## amorphous In-Ga oxide (In:Ga = 1:1), O atom (bonded to 2 In and 1 Ga; 3.41 Å from the defect) at an O vacancy (charge +2; the missing O was bonded to 1 In and 2 Ga; nearest metals Ga at 2.3 Å, Ga at 2.3 Å, Ga at 2.6 Å, Ga at 2.8 Å and In at 3.1 Å)
LAK on r2SCAN geometries results
remark: such values missed their lab check; a learned potential made the glass
quadrupole coupling C_Q of ¹⁷O: 5.52 MHz

## amorphous InGaZnO₄ generated with a cooling rate of 3 K/ps, O atom (bonded to 1 In, 1 Ga and 1 Zn; 3.29 Å from the defect) at an O vacancy (charge +2; the missing O was bonded to 2 In, 1 Ga and 1 Zn; nearest metals In at 2.0 Å, Zn at 2.1 Å, Ga at 2.3 Å, In at 2.8 Å and In at 2.8 Å)
r2SCAN results
remark: such values missed their lab check; a learned potential made the glass; includes a lasting rearrangement of the glass
quadrupole coupling C_Q of ¹⁷O: 5.54 MHz
field-gradient asymmetry η: 0.23

## amorphous In-Zn oxide (In:Zn = 1:1), O atom (bonded to 1 In and 3 Zn at 1.93 to 2.10 Å), defect-free, quenched sample 1
LAK on r2SCAN geometries results
remark: such values missed their lab check; a learned potential made the glass
quadrupole coupling C_Q of ¹⁷O: 1.60 MHz

## amorphous In-Ga-Zn-O (In:Ga:Zn = 1:1:2), O atom (bonded to 1 In, 1 Ga and 1 Zn; 3.50 Å from the defect) at an O vacancy (charge +2; the missing O was bonded to 2 In and 2 Zn; nearest metals Zn at 2.1 Å, In at 2.1 Å, In at 2.5 Å, Zn at 2.7 Å and Zn at 3.3 Å)
LAK on r2SCAN geometries results
remark: such values missed their lab check; a learned potential made the glass
quadrupole coupling C_Q of ¹⁷O: 4.57 MHz